Calculated properties

## HfTiMn2Cu8Ga4 (I4/mmm)
r²SCAN results
formation energy: -0.2 eV per atom

## barium cadmium tungsten oxide Ba2CdWO6 (No. 87), strontium-on-barium substitution (Sr_Ba), sublattice concentration 1/6
HSE06 results
theoretical widest gap near the Fermi level: 4.717 eV
theoretical gap between filled and empty levels: 4.717 eV

## (11-20)-oriented TiPo surface (No. 194), thickness t = 3.7 Å
r²SCAN results
surface energy: 0.4 J/m²

## LiY3 intermetallic (No. 194)
HSE03 results
theoretical band gap: 0.0 eV

## calcium palladium nickel arsenide Ca2PdNi3As4 (No. 115), gold-on-palladium substitution (Au_Pd), sublattice concentration 1/4
LDA results
density of states within about 0.4 eV of the Fermi level: 0.533 states/eV per atom

## RhAsS (No. 29), iridium-on-rhodium substitution (Ir_Rh), sublattice concentration 1/8
optB86b-vdW results
remark: doubtful: it includes the strain energy of another functional's geometry
substitution energy: 0.2 eV

## ordered TiIrSi0.5Ge0.5 (No. 31)
r²SCAN results
mean distance from Ge to its 9 nearest neighbours: 2.608 Å

## HfTeSe4 (P2/m), sheet, 4 layers
vdW-DF2 results
mean electron effective mass: 0.16 electron masses

## MgNi2O5 (C2221)
HISS results
remark: doubtful: the cells may be in different spin or electronic states, so their differences needn't come from the stated change
theoretical widest gap near the Fermi level: 0.367 eV
theoretical gap between filled and empty levels: 0.367 eV
largest spin moment on one atom: 1.272 μB

## zirconium tin platinum selenide ZrSn2PtSe8 (No. 5)
BEEF-vdW results
remark: doubtful: it includes the strain energy of another functional's geometry
formation energy: -0.5 eV per atom

## Sc2Se (P-3m1), I substituting for Se, 1 in 9
r²SCAN results
lattice constant a: 3.649 Å
lattice constant c: 6.033 Å
mean distance from the doped site to its 6 nearest neighbours: 2.874 Å
change in volume per atom: 1.789 %

## vanadium oxide V2O5 (No. 43), nitrogen-on-oxygen substitution (N_O) (site 1 of 3), 3.33% N doping
MVS results
net spin moment of the cell: 0.981 μB
largest spin moment on one atom: 0.594 μB